Computed values

DFT-r2SCAN predicts that Sc2Ir12Si7 (P-6) has a mean net atomic charge of Sc from Bader analysis of 1.74 e, a mean net atomic charge of Ir from Bader analysis of -1.19 e and a mean net atomic charge of Si from Bader analysis of 1.55 e. DFT-r2SCAN gives Lu$_{3}$O$_{7}$Ta (Pnma) a mean net atomic charge of Lu from Bader analysis of 2.23 e, a mean net atomic charge of Ta from Bader analysis of 3.02 e and a mean net atomic charge of O from Bader analysis of -1.39 e. DFT-r2SCAN gives AuLaPd$_{4}$ (F-43m) a mean net atomic charge of La from Bader analysis of 1.65 e, a mean net atomic charge of Pd from Bader analysis of -0.30 e and a mean net atomic charge of Au from Bader analysis of -0.46 e. DFT-r2SCAN predicts that CuAl (Cmcm) has a mean net atomic charge of Cu from Bader analysis of -1.51 e and a mean net atomic charge of Al from Bader analysis of 1.51 e.